DFT results

We ran ωB97X-D3(BJ) on the gas-phase adduct of Ta(OH)3Br2 with H2O preceding protonolysis to Ta(OH)4Br and HBr (spin multiplicity 1) and found that its tantalum–bromine distance for the bond that the reaction cleaves is 2.58 Å, its Mayer bond order (MBO) of the Ta–Br bond cleaved during the reaction is 0.88, its hydrogen–oxygen distance for the bond that the reaction cleaves is 0.97 Å, its Mayer bond order (MBO) of the H–O bond cleaved during the reaction is 0.94, its d(Ta–O) for the bond formed by the reaction is 2.31 Å and its MBO of the Ta–O bond that forms in the reaction is 0.38.
We ran ωB97X-D3(BJ) on the ligand redistribution TaBr5(g) + GeH4(g) → TaHBr4(g) + GeH3Br(g) and found that its d(Ta-Br) for the reacting bond of reactant 1 is 2.46 Å, its Ta-Br Mayer BO (reacting bond, reactant 1) is 1.15, its Ta partial charge in the first reactant (Hirshfeld scheme) is 0.48 e, its Ge–H interatomic distance for the bond undergoing reaction in the second reactant is 1.53 Å, its Mayer bond order of the second reactant's reacting germanium–hydrogen bond is 0.96 and its Hirshfeld charge of the germanium atom in the second reactant is 0.24 e.